Calculated properties

formula & space group & system & method & remark & result \\
\hline
alpha-alumina & - & complex of Al-site Ga and Al-site Ga, charge +1, spin 1/2, about C1 symmetry, nucleus: Al with 6 O at 1.84 to 1.96 Å, 1.91 Å from the atom with the most spin & PBEsol on HSE06 geometries & the isotropic part lacks core polarization & ²⁷Al isotropic hyperfine coupling constant -11.5 MHz; axial part b of the aluminum-27 hyperfine interaction (A∥ = A$_{iso}$ + 2b) 0.57 MHz \\
silicon-doped, cation-deficient AlN, hexagonal BN-like polymorph with planarity enforced, 6.25% dopant and 2.08% compensating vacancies on cation sites & - & clamped to the wurtzite phase's (0001) plane at +1% biaxial strain, one quasi-random Al44Si3N48 cell & DFT-r2SCAN & the same calculation in HSE06 missed its lab check & calculated band gap E$_g$ (counting any defect levels) 3.88 eV \\
the reaction Mo((CH3)3CN)2(N(CH3)2)2* → Mo((CH3)3CN)(N(CH3)2)2* + (CH3)3CN* on Si-terminated tetragonal MoSi2(112) precovered with 4.8 Cl per nm² & - & 1.65 nm² cell & RPBE//rev-vdW-DF2 & the surface itself rearranges; the layer rearranges into a higher form than its reference, and a lower one may exist; only an estimate, as no saddle converged & transition-state energy relative to the gas-phase reactant 5.98 eV \\
fluorine-terminated silicon (100) in the 2×1 reconstruction (one F at each end of every dimer) & - & one impact of a neutral 75 eV Ar atom, incident along the normal, on a line that passes 1.31 Å from Si 2.5 Å below the top and 0.63 Å from Si 3.9 Å below the top, slab at 0 K, at the moment of the greatest force on the projectile & r2SCAN molecular dynamics & the slab is thin for this impact; one trajectory, not a mean & depth z of the projectile (z = 0 at the topmost host atom, z > 0 below) 2.82 angstrom \\
Y$_2$O$_3$(111) (bixbyite, hydroxylated, bridging OH: 3.1 nm⁻²) & - & C atom (in C6H6N; bonded to H and 2 C; C-C 1.39 to 1.40 Å) of the adsorbed product of the step OH* + aniline → NHPh* + H2O, coverage 0.52 per nm² & HSE06 ΔSCF on r2SCAN+rVV10 geometries & not checked against measurements; the product may have lower forms & core-level C 1s binding-energy shift (relative to C bonded to H and 2 C in gaseous aniline, C-C 1.39 to 1.40 Å) -1.51 eV \\
rutile GeO2 & P42/mnm & Rh on Ge's site, net spin 2 μB at charge +1 and 1 μB at charge 0 & DFT-r2SCAN & such values missed their lab check & ΔE$_{rel}$ at q = +1, initial geometry q = 0 0.59 eV; electron–phonon coupling strength (Huang–Rhys factor) in charge state +1, from the geometry of charge state 0 8.0; effective phonon energy at charge +1, +1/0 configuration coordinate 60 meV; ΔE$_{rel}$ at q = 0, initial geometry q = +1 0.62 eV; electron–phonon coupling strength (Huang–Rhys factor) in charge state 0, from the geometry of charge state +1 8.3; effective phonon energy at charge 0, +1/0 configuration coordinate 62 meV \\
SiO$_2$ (silica) & - & Si primary knock-on atom (PKA), α-quartz structure, bonded to 4 O, 180-atom cell at 0 K, kicked about 3° off [0001], 42° from pointing at a bonded neighbour, on a line that passes 0.9 Å from the O atom 4.3 Å ahead, one trajectory after a recoil of 46.9 eV & PBEsol on r2SCAN geometries & not checked against measurements & max. PE over trajectory frames (perfect lattice taken as zero) 32.78 eV \\
Si vacancy near the 4H-SiC/nitrided SiO$_2$ interface, polar faces & - & 6.4 Å into the 4H-SiC from interface 2, the C face, (000-1), of 4H-SiC against nitrided SiO2, at a site bonded to 4 C & DFT-HSE06 & one site in one model; the defect moves or rebonds away from this site; this method missed its lab check & C$\bar{1}$3 Fermi-contact coupling constant of the atom with the highest spin density, charge state +1 159.9 MHz \\
wurtzite cadmium sulfide & - & Cd-site Rh & DD-RSH-CAM & - & PL band width W(300 K) for electron capture by the +1 state 0.42 eV \\
Ti$_5$Si$_3$ (pentatitanium trisilicide) & P6$_3$/mcm & Si-site Ge & optB86b-vdW on r2SCAN geometries & not checked against measurements & defect formation energy of dissolved Ge, chemical potentials fixed by bulk Ge and bulk Si 0.13 eV \\
reconstructed OH-terminated amorphous InGaZnO$_4$ after addition of HCl at 3.4 per nm² & - & recoil ejection of Cl from the surface, kick along the outward normal to the Cl atom, which has 1 Cl-Zn bond to the surface and is outermost, 1.16 nm² cell at 0 K, one trajectory after a recoil of 5.656 eV & r2SCAN molecular dynamics & the fragment may still share charge with the slab where its flight was stopped; a learned potential made the glass & backward pull on the Cl atom 10.3 fs into the trajectory 1.48 eV/Å; backward pull on the Cl atom 19.3 fs into the trajectory 1.79 eV/Å; backward pull on the Cl atom 29.8 fs into the trajectory 1.71 eV/Å; backward pull on the Cl atom 41.8 fs into the trajectory 1.48 eV/Å; backward pull on the Cl atom 56.8 fs into the trajectory 1.14 eV/Å; backward pull on the Cl atom 71.8 fs into the trajectory 0.85 eV/Å \\
an As vacancy near the interface of pseudomorphic Al0.25Ga0.75As on GaAs(001) & - & 7.8 Å into the Al0.25Ga0.75As from interface 2, at a site bonded to 1 Al + 3 Ga, Fermi level at the VBM of GaAs, against grey As & DFT-HSE06 & one site in one model; not checked against measurements & ΔE$_f$, charge state +3 3.46 eV; ΔE$_f$, charge state +2 3.48 eV; ΔE$_f$, charge state +1 3.17 eV; ΔE$_f$, charge state 0 3.84 eV; ΔE$_f$, charge state -1 4.46 eV \\
amorphous In-Ga-Zn oxide (In:Ga:Zn = 1:1:2) & - & Zn atom (with a share of the trapped electrons; neighbours O at 2.03 and 2.06 Å; H at 1.72 Å; nearest metal Zn at 2.42 Å; 1.52 Å from the defect) at an O vacancy with one H 2.4 Å away (charge -1; as H on metal; the missing O was bonded to 1 In, 1 Ga and 2 Zn; the metals nearest to the vacant site are Zn at 1.5 Å, Zn at 1.6 Å, In at 2.0 Å, Ga at 3.0 Å and Ga at 3.6 Å) & HSE06 ΔSCF on r2SCAN geometries & not checked against measurements; a learned potential made the glass; it may ionize in a larger cell; metals trap two of the electrons, and in HSE06 such forms are almost never as stable as charge +1; includes a lasting rearrangement of the glass; without the cell's charged background, about 0.2 eV higher per unit of positive charge & core-electron binding energy shift ΔCEBE of Zn 2p from the Zn mean in the defect-free film -0.03 eV \\
non-crystalline In-Ga oxide of metal composition In:Ga = 2:1 & - & In atom (bonded to 7 O at 2.17 to 2.39 Å), defect-free, quenched sample 5 & DFT-r2SCAN & such values missed their lab check, which had only other elements; a learned potential made the glass & C_Q (e²qQ/h) of ¹¹⁵In 136 MHz; quadrupole asymmetry parameter η 0.51 \\
amorphous Ga-Zn oxide (Ga:Zn = 1:1) & - & O vacancy holding one H (charge 0; as H on metal; the missing O was bonded to 1 Ga and 2 Zn; nearest metals Zn at 1.6 Å, Ga at 1.9 Å, Zn at 1.9 Å, Ga at 3.3 Å and Ga at 3.4 Å) & HSE06 on r2SCAN geometries & not checked against measurements; a learned potential made the glass; this form is never the stable one in HSE06 & standard deviation of the complete electron paramagnetic resonance line shape from hyperfine coupling to indium, gallium and hydrogen nuclei 129.4 mT; standard deviation of the complete electron paramagnetic resonance line shape from hyperfine coupling to all indium, gallium and hydrogen nuclei but the single largest contributor 5.8 mT; effective fraction of the ~160-atom cell over which the spin is delocalised (participation ratio) 0.028 \\
TiN(111), with a full layer of NH in the places of the next N & - & reaction N-H* + AlMe3 → N-AlMe2* + CH4 (first ligand exchange), 0.93 nm² cell & r2SCAN+rVV10 & this method missed its lab check on barriers & ΔE‡ (from the adsorbed state) 0.67 eV; transition state energy with respect to the isolated reactants -0.33 eV; E$_a$,rev (from adsorbed products) 1.80 eV; overall energy barrier including desorption (largest rise from any state to a later one) 0.67 eV \\